Formula	Case	Method	Remark	Result
a-SiO2 with an areal fluorine density of 4.1×10¹⁴ cm⁻²	ligand transfer F* + SiCl(CH3)3 → Cl* + SiF(CH3)3, which hands Cl to a top Si atom (originally bonded to 3 O and 1 F), 1.45 nm² surface cell	transition-state theory on r2SCAN+rVV10	this method missed its lab check on barriers; one patch of a glass that a learned potential made; the surface is metastable, as it has a lower form	log10 of the reaction rate per free site (s⁻¹) from the gas at 1 Torr and 150 °C -16.7; log10 of the reaction rate per free site (s⁻¹) from the gas at 1 Torr and 250 °C -13.5; log10 of the reaction rate per free site (s⁻¹) from the gas at 1 Torr and 350 °C -11.3; log10(k/s⁻¹) from the adsorbed state at 150 °C -9.5; log10(k/s⁻¹) from the adsorbed state at 250 °C -5.5; log10(k/s⁻¹) from the adsorbed state at 350 °C -2.8
Ge(110) surface with its remaining dangling bonds terminated by H	reaction BCl3(g) → BCl2* + Cl* (dissociative adsorption) at two bonded surface atoms (bare Ge and bare Ge), 1.36 nm² surface cell	transition-state theory on HSE06-D3(BJ)//r2SCAN+rVV10 with a ωB97M-V cluster correction	r2SCAN+rVV10 missed its lab check on barriers; a barrierless path may exist	log10 of the reaction rate per free site in s⁻¹ from the gas at 1 Torr and 300 °C 4.0; log10 of the reaction rate per free site in s⁻¹ from the gas at 1 Torr and 400 °C 3.7; log10 of the reaction rate per free site in s⁻¹ from the gas at 1 Torr and 500 °C 3.5; log10(k/s⁻¹) from the adsorbed state at 300 °C 10.9; log10(k/s⁻¹) from the adsorbed state at 400 °C 11.1; log10(k/s⁻¹) from the adsorbed state at 500 °C 11.2
hydroxylated α-phase Al2O3(0001) at 15.3 bridging OH per nm²	reaction O-Al(OMe)2* + H2O → O-Al(OH)(OMe)* + MeOH (co-reactant's ligand exchange; following O-H* + Al(OMe)3 → O-Al(OMe)2* + MeOH; the grafted Al is bonded to one O and two OH of the surface), 1.37 nm² supercell	transition-state theory on rev-vdW-DF2//r2SCAN+rVV10	r2SCAN+rVV10 missed its lab check on barriers; the products lie above the transition state	log10 of the reaction rate per free site (s⁻¹) from the gas phase at 1 Torr and 300 °C 4.6; log10 of the reaction rate per free site (s⁻¹) from the gas phase at 1 Torr and 400 °C 4.2; log10(k/s⁻¹) from the adsorbed state at 100 °C 9.0; log10(k/s⁻¹) from the adsorbed state at 200 °C 9.8; log10(k/s⁻¹) from the adsorbed state at 300 °C 10.4; log10(k/s⁻¹) from the adsorbed state at 400 °C 10.8
Si(100)-(2×1):H (one H per dimer atom)	reaction Si-H* + BMe3 → Si-BMe2* + CH4 (ligand exchange on a hydrogen-ended surface), 1.18 nm² supercell	transition-state theory on rev-vdW-DF2//r2SCAN+rVV10	not checked against measurements	log10 of the reaction rate per free site (s⁻¹) from the gas phase at 1 Torr and 100 °C -9.4; log10 of the reaction rate per free site (s⁻¹) from the gas phase at 1 Torr and 200 °C -7.4; log10 of the reaction rate per free site (s⁻¹) from the gas phase at 1 Torr and 300 °C -6.1; log10 of the reaction rate per free site (s⁻¹) from the gas phase at 1 Torr and 400 °C -5.2; log10(k/s⁻¹) from the adsorbed state at 100 °C -2.3; log10(k/s⁻¹) from the adsorbed state at 200 °C 0.4
(10-10) face of beta-Si3N4 carrying 4.5 NH2 and 4.5 NH groups per square nanometer	etch step (*N)3SiF + HF(g) → (*N)2SiF2 + *NH (HF breaking the Si-N back bond, with a neighbouring group of the surface as the proton's relay), 1.32 nm² surface cell	transition-state theory on HSE06-D3(BJ)//r2SCAN+rVV10 with a ωB97M-V cluster correction	r2SCAN+rVV10 missed its lab check on barriers	log10 of the reaction rate per free site in s⁻¹ from the gas phase at 1 Torr and 250 °C -10.2; log10 of the reaction rate per free site in s⁻¹ from the gas phase at 1 Torr and 600 °C -5.0; log10(k/s⁻¹) for barrier crossing from the adsorbed state at 25 °C -23.5; log10(k/s⁻¹) for barrier crossing from the adsorbed state at 250 °C -8.0; log10(k/s⁻¹) for barrier crossing from the adsorbed state at 600 °C 0.2
bare m-WO3(001) surface	etch step SF6(g) → F (on 1 W) + SF5 (on 1 O) (SF6 breaking its S-F bond), 1.08 nm² surface cell	transition-state theory on r2SCAN+rVV10	not checked against measurements; a lower path may exist	log10 of the reaction rate per free site (s⁻¹) from the gas at 1 Torr and 25 °C -33.7; log10 of the reaction rate per free site (s⁻¹) from the gas at 1 Torr and 250 °C -18.3; log10 of the reaction rate per free site (s⁻¹) from the gas at 1 Torr and 600 °C -9.9; log10(k/s⁻¹) from the adsorbed state at 25 °C -30.5; log10(k/s⁻¹) from the adsorbed state at 250 °C -12.1; log10(k/s⁻¹) from the adsorbed state at 600 °C -2.3
fluorinated anatase TiO2(101), with 5.2 terminal F and 5.2 bridging F per nm²	etch step *TiF2 + HCl(g) → *TiF2-Cl + H (on 1 O) (HCl splitting its H-Cl bond), 1.16 nm² cell	transition-state theory on HSE06-D3(BJ)//r2SCAN+rVV10	not checked against measurements	log10 of the reaction rate per free site in s⁻¹ from the gas phase at 1 Torr and 25 °C -20.5; log10 of the reaction rate per free site in s⁻¹ from the gas phase at 1 Torr and 250 °C -10.7; log10 of the reaction rate per free site in s⁻¹ from the gas phase at 1 Torr and 600 °C -5.4; log10(k/s⁻¹) for barrier crossing from the adsorbed state at 25 °C -15.0; log10(k/s⁻¹) for barrier crossing from the adsorbed state at 250 °C -4.1
bare Ge(001)-2×1 surface	reaction Si2H6(g) → Si2H5* + H* (dissociative adsorption; Si2H5 goes to the P atom and H to the Ge atom) at the two atoms of one dimer (bare Ge and bare P), 2.56 nm² surface cell	transition-state theory on RPBE//r2SCAN+rVV10	r2SCAN+rVV10 missed its lab check on barriers	log10 of the reaction rate per free site in s⁻¹ from the gas at 1 Torr and 300 °C -4.3; log10 of the reaction rate per free site in s⁻¹ from the gas at 1 Torr and 400 °C -3.5; log10 of the reaction rate per free site in s⁻¹ from the gas at 1 Torr and 500 °C -2.9
InF3(01-12)	ligand transfer F* + SOCl2 → Cl* + SOFCl, which hands Cl to a top In atom (originally bonded to 6 F), 1.17 nm² surface cell	transition-state theory on HSE06-D3(BJ)//r2SCAN+rVV10	r2SCAN+rVV10 missed its lab check on barriers; the barrier may be largely the molecule's release from another site	log10 of the reaction rate per free site (s⁻¹) from the gas at 1 Torr and 150 °C -0.5; log10 of the reaction rate per free site (s⁻¹) from the gas at 1 Torr and 250 °C -0.2; log10 of the reaction rate per free site (s⁻¹) from the gas at 1 Torr and 350 °C 0.1; log10(k/s⁻¹) from the adsorbed state at 150 °C 5.5; log10(k/s⁻¹) from the adsorbed state at 250 °C 7.0; log10(k/s⁻¹) from the adsorbed state at 350 °C 8.0
hydroxylated monoclinic HfO2(-111) with 2.3×10¹⁴ cm⁻² terminal and 2.3×10¹⁴ cm⁻² bridging OH groups	reaction O-Ti(OiPr)3* + H2O → O-Ti(OH)(OiPr)2* + iPrOH (co-reactant's ligand exchange; following O-H* + Ti(OiPr)4 → O-Ti(OiPr)3* + iPrOH; the grafted Ti is bonded to two O of the surface), 1.31 nm² surface cell	transition-state theory on RPBE//r2SCAN+rVV10	r2SCAN+rVV10 missed its lab check on barriers; the barrier may be largely the molecule's release from another site	log10 of the reaction rate per free site in s⁻¹ from the gas at 1 Torr and 300 °C -7.8; log10 of the reaction rate per free site in s⁻¹ from the gas at 1 Torr and 400 °C -6.4; log10(k/s⁻¹) from the adsorbed state at 100 °C -8.3; log10(k/s⁻¹) from the adsorbed state at 200 °C -3.9; log10(k/s⁻¹) from the adsorbed state at 300 °C -1.0; log10(k/s⁻¹) from the adsorbed state at 400 °C 1.0
otherwise unpassivated InP(110) surface	reaction AsH3(g) + Cl* → AsH2* + HCl(g) (exchange with a surface group; the molecule's H atom bonds to the surface group's Cl atom, and the rest of the molecule stays on the surface) at a surface In atom, next to an H-covered P atom, in-plane cell area 1.47 nm²	transition-state theory on HSE06-D3(BJ)//r2SCAN+rVV10	not checked against measurements; the barrier may be largely the molecule's release from another site; the products lie above the transition state; the saddle may be that of another motion	log10 of the reaction rate per free site in s⁻¹ from the gas at 1 Torr and 400 °C 0.7; log10 of the reaction rate per free site in s⁻¹ from the gas at 1 Torr and 550 °C 1.2; log10 of the reaction rate per free site in s⁻¹ from the gas at 1 Torr and 700 °C 1.5; log10(k/s⁻¹) from the adsorbed state at 400 °C 3.8; log10(k/s⁻¹) from the adsorbed state at 550 °C 5.5; log10(k/s⁻¹) from the adsorbed state at 700 °C 6.7
rutile SnO2(110), hydroxylated with 4.7 terminal OH/nm² and 4.7 bridging OH/nm²	reaction O-SnMe3* + H2O → O-SnMe2(OH)* + CH4 (co-reactant's ligand exchange; following O-H* + SnMe4 → O-SnMe3* + CH4; the grafted Sn is bonded to one O of the surface), 1.29 nm² surface cell	transition-state theory on r2SCAN+rVV10	this method missed its lab check on barriers; other bonds change too; sensitive to the slab's thickness	log10 of the reaction rate per free site in s⁻¹ from the gas at 1 Torr and 100 °C -7.0; log10 of the reaction rate per free site in s⁻¹ from the gas at 1 Torr and 200 °C -5.3; log10 of the reaction rate per free site in s⁻¹ from the gas at 1 Torr and 300 °C -4.2; log10 of the reaction rate per free site in s⁻¹ from the gas at 1 Torr and 400 °C -3.4; log10(k/s⁻¹) from the adsorbed state at 100 °C -5.3; log10(k/s⁻¹) from the adsorbed state at 200 °C -1.7
bare zinc-blende ZnS(110)	etch step XeF2(g) → F (on 1 Zn) + XeF (on 1 S) (XeF2 breaking its Xe-F bond), 1.22 nm² cell	transition-state theory on r2SCAN+rVV10	not checked against measurements	log10 of the reaction rate per free site (s⁻¹) from the gas at 1 Torr and 250 °C 3.5; log10 of the reaction rate per free site (s⁻¹) from the gas at 1 Torr and 600 °C 3.1; log10(k/s⁻¹) from the adsorbed state at 25 °C 4.5; log10(k/s⁻¹) from the adsorbed state at 250 °C 7.9; log10(k/s⁻¹) from the adsorbed state at 600 °C 9.7